{"compound": "zinc-blende ZnTe", "system": "H-P pair (H_i–P_Te), C3v-symmetric defect, net charge 0", "method": "HSE06 at r²SCAN's lattice", "remark": "the defect has a further local mode, which wasn't calculated", "bond length P-H (at the defect, 64-site cell, one k-point) [Å]": 1.426}